Calculated properties

| Compound | Case | Functional | Remark | -1/-2 CTL referenced to the 4H-SiC VBM [eV] |
|---|---|---|---|---|
| substitutional B on a threefold-coordinated C site with three Si neighbors near the 4H-SiC/SiO<sub>2</sub> interface (polar faces) | 1.0 Å into the 4H-SiC from interface 2, the C face, (000-1), of 4H-SiC against SiO2 | HISS | one site in one model; one charge is only metastable; the same calculation in HSE06 missed its lab check | 4.30 |